Computed values

Crystal & Symmetry & Case & Theory & Remark & Result \\
\hline
iridium & Fm$\bar{3}$m, No. 225 & cleavage on the (311) plane, bulk interplanar distance at the cut d = 1.16 Å & DFT-r2SCAN & not checked against measurements & relaxed work of separation (both faces together, in the 1×1 cell) 6.27 J/m²; rigid work of separation (both faces together, unrelaxed) 6.75 J/m²; peak traction (in rigid separation) 41.5 GPa; opening at the peak traction 0.5 Å; rigid work of separation per broken bond 0.74 eV \\
nickel disilicide & Fm$\bar{3}$m, No. 225 & cleavage on the (111) plane, cubic fluorite phase, cleavage between two adjacent Si planes spaced 1.55 Å apart & PBEsol on rescaled r2SCAN geometries & not checked against measurements & relaxed work of separation (both faces together, in the 1×1 cell) 2.48 J/m²; rigid work of separation (both faces together, unrelaxed) 2.59 J/m²; peak traction (in rigid separation, estimated at r2SCAN's peak opening) 23.2 GPa \\
Si & Fd-3m & cleavage on the (111) plane, cut between atomic planes 2.36 Å apart, reconstructed in a cell of 3.85 × 6.66 Å & r2SCAN+rVV10 on r2SCAN geometries & not checked against measurements & relaxed work of separation (both faces together, for the lowest structure found in r2SCAN) 3.22 J/m² \\
Cu & Fm-3m & cleavage through a sheet of Sn on Cu sites in the (111) plane, 4.52 Sn per nm² or 1 per 4 primitive cells of the plane, neutral cell, cut between atomic planes 2.06 Å apart & PBEsol on rescaled r2SCAN geometries & not checked against measurements & relaxed work of separation (both faces together) 2.18 J/m² \\
Be & P63/mmc & cleavage on the (0001) plane, cut between atomic planes 1.78 Å apart & RPBE on rescaled r2SCAN geometries & not checked against measurements & relaxed work of separation (both faces together, in the 1×1 cell) 3.26 J/m²; rigid work of separation (both faces together, unrelaxed) 3.30 J/m²; peak traction (in rigid separation, estimated at r2SCAN's peak opening) 34.8 GPa \\
cobalt & P6$_3$/mmc, No. 194 & cleavage through a sheet of Be on Co sites in the (0001) plane, 4.78 Be atoms/nm² (1 per 4 primitive surface cells), charge-neutral supercell, cleaved between atomic layers 1.98 Å apart & r2SCAN+rVV10 on rescaled PBEsol geometries & not checked against measurements & relaxed work of separation (both faces together) 4.96 J/m² \\
sodium chloride & Fm$\bar{3}$m, No. 225 & cleavage on the (111) plane, split across an interplanar gap of 1.62 Å, exposing sodium on one face and chlorine on the opposite face & HSE06 on r2SCAN geometries & not checked against measurements; may depend on the slab's thickness; may be of another magnetic state & relaxed work of separation (both faces together, in the 1×1 cell) 3.50 J/m² \\
tungsten disilicide & I4/mmm, No. 139 & cleavage on the (001) plane, C11b phase, cleavage between adjacent Si layers, interlayer spacing 1.32 Å & RPBE on rescaled r2SCAN geometries & not checked against measurements & relaxed work of separation (both faces together, in the 1×1 cell) 4.70 J/m²; rigid work of separation (both faces together, unrelaxed) 4.76 J/m²; peak traction (in rigid separation, estimated at r2SCAN's peak opening) 34.3 GPa \\
aluminum & Fm$\bar{3}$m, No. 225 & cleavage through a sheet of Pt on Al sites in the (111) plane, 3.63 Pt atoms/nm² (1 per 4 primitive surface cells), charge-neutral supercell, cleaved between atomic layers 2.30 Å apart & RPBE on rescaled r2SCAN geometries & not checked against measurements & relaxed work of separation (both faces together) 1.503 J/m² \\
Rh & Fm-3m & cleavage through a sheet of Si on Rh sites in the (111) plane, 4.0 Si per nm² or 1 per 4 primitive cells of the plane, neutral cell, cut between atomic planes 2.19 Å apart & r2SCAN+rVV10 on r2SCAN geometries & not checked against measurements & relaxed work of separation (both faces together) 4.99 J/m² \\
vanadium trialuminide & I4/mmm, No. 139 & cleavage on the (001) plane, D022 structure, cut between atomic planes 2.06 Å apart, with Al outermost on one side and V and Al on the other & r2SCAN+rVV10 on r2SCAN geometries & not checked against measurements; r2SCAN probably overstates the clean faces' magnetism & relaxed work of separation (both faces together, in the 1×1 cell) 4.70 J/m²; rigid work of separation (both faces together, unrelaxed) 4.77 J/m²; peak traction (in rigid separation, estimated at r2SCAN's peak opening) 29.3 GPa \\
Al3Sc & Pm-3m & cleavage on the (110) plane, L12 structure, cut between atomic planes 1.44 Å apart, with Al and Sc outermost on one side and Al on the other & PBEsol on rescaled r2SCAN geometries & not checked against measurements & relaxed work of separation (both faces together, in the 1×1 cell) 3.26 J/m²; rigid work of separation (both faces together, unrelaxed) 3.37 J/m²; peak traction (in rigid separation, estimated at r2SCAN's peak opening) 19.3 GPa \\
fcc Al(111) leads across roughly 10 Å of liquid-quenched TaN & - & mean of 3 small samples, listed from the bottom up, close-packed rows parallel, the two leads twinned & DFT-r2SCAN & this method missed its lab check; a learned potential made the glass; the film is partly ordered; the parted faces rebuild & relaxed work of separation (at the weakest rigid cut) 1.64 J/m² \\